Computed values

## Sn3Se4TeS (Cm)
rVV10 results
formation energy: -0.28 eV atom⁻¹

## Hf2ZrTa3Cu2 (I4mm)
r2SCAN results
formation energy: 0.12 eV atom⁻¹

## MgLaPt (P4/nmm)
PBEsol results
formation energy: -0.80 eV atom⁻¹

## ScZr2Al (P4/mmm)
PET-OMAD-S (machine-learned potential) results
formation energy: -0.21 eV atom⁻¹

## Ca2MgN2 (Cc)
r2SCAN results
formation energy: -0.86 eV atom⁻¹

## CoNiCu2 (I-4m2)
MS-B86bl results
formation energy: 0.12 eV atom⁻¹

## ZrTiSe2S4 (Pm)
HSE06+D3(BJ) results
formation energy: -1.29 eV atom⁻¹

## ZrTiSb2 (R-3m)
PBEsol results
formation energy: -0.48 eV atom⁻¹

## BaSb2B2O7 (R32)
r2SCAN+D3(BJ)-ATM results
remark: doubtful: it includes the strain energy of another functional's geometry
formation energy: -2.30 eV atom⁻¹

## V3Ru (Cmcm)
PBEsol results
formation energy: -0.30 eV atom⁻¹

## Al3P2As (Imm2)
PBEsol results
formation energy: -0.52 eV atom⁻¹

## HfCl2I2 (P2/c)
rVV10 results
formation energy: -1.65 eV atom⁻¹

## Sc3AlGeO8 (Cm)
MACE-MPA-0+D3(BJ) (machine-learned potential) results
formation energy: -3.11 eV atom⁻¹

## InAlS2 (C2/c)
r2SCAN results
formation energy: -0.98 eV atom⁻¹

## Hf2Zr2As (P-3m1)
r2SCAN results
formation energy: -0.34 eV atom⁻¹

## AlSc3Ru2 (P4/mmm)
AM05 results
formation energy: -0.53 eV atom⁻¹

## Mg2La3In (P4/mmm)
HSE06 results
remark: doubtful: it includes the strain energy of another functional's geometry
formation energy: -0.32 eV atom⁻¹

## beta-RbCuC2
r2SCAN results
formation energy: 0.18 eV atom⁻¹

## MgZn2F6 (P-31m)
rev-vdW-DF2 results
formation energy: -2.71 eV atom⁻¹

## Mo3WTe8 (P-6m2)
PET-MAD-S 1.6 (machine-learned potential) results
remark: doubtful: it includes the strain energy of another functional's geometry
formation energy: -0.24 eV atom⁻¹

## KTlSeS (Ima2)
r2SCAN+D3(BJ) results
formation energy: -0.85 eV atom⁻¹

## Ti2VMoN4 (P-6m2)
PBEsol results
formation energy: -1.31 eV atom⁻¹

## Zn4SSeTe2 (Amm2)
HSE06 results
formation energy: -0.72 eV atom⁻¹

## Mg5ZnO6 (P2/m)
PBEsol results
formation energy: -2.59 eV atom⁻¹

## In4RhCu (I422)
AM05 results
remark: doubtful: it includes the strain energy of another functional's geometry
formation energy: -0.17 eV atom⁻¹

## Mg2ScCu (I4/mmm)
r2SCAN results
formation energy: -0.14 eV atom⁻¹

## CoNiGe2 (Pmc21)
PBEsol results
formation energy: -0.35 eV atom⁻¹

## MoZn2Ga (P4/mmm)
PET-OMat-S (machine-learned potential) results
formation energy: -0.01 eV atom⁻¹

## Sr3Sc2Ag2O5Se2 (I4/mmm)
LDA results
remark: doubtful: it includes the strain energy of another functional's geometry
formation energy: -2.65 eV atom⁻¹

## Ti4Mo3Ir (Pmmm)
PBEsol results
formation energy: -0.34 eV atom⁻¹

## Sr3Ca3GeO8 (C2/m)
AM05 results
remark: doubtful: it includes the strain energy of another functional's geometry
formation energy: -2.57 eV atom⁻¹

## SnSi2Ge3N8 (Pm)
LDA results
formation energy: -0.68 eV atom⁻¹